DFT results

Q: What does TASK give for a Si dangling bond (backed by three Si, a centre of the Pb family) with B in place of the Si near the interface of SiO2/Si0.75Ge0.25(110) strained to Si (at a depth of 0.8 Å in the Si0.75Ge0.25 from interface 2) (remark: one site in one model; shallow levels aren't counted)?
A: The stable charge state at the VBM of Si0.75Ge0.25 is 0.00 e and the q(EF = E_CBM), Si0.75Ge0.25 is -1 e.